Simulation summary

monoclinic ordered Cd0.375Zn0.625O in Pm; PBEsol; volume per atom 13.4 Å3/atom